| Crystal | System | Functional | Remark | Adsorption energy for molecular (undissociated) adsorption, negative if favorable [eV] |
|---|---|---|---|---|
| amorphous HfO$_{2}$ with 6.7 OH/nm² | bis(cyclopentadienyl)cobalt adsorbed, 1.19 nm² supercell | HSE06-D3(BJ)//r²SCAN+rVV10 | not checked against measurements; one patch of a glass that a learned potential made | -1.27 |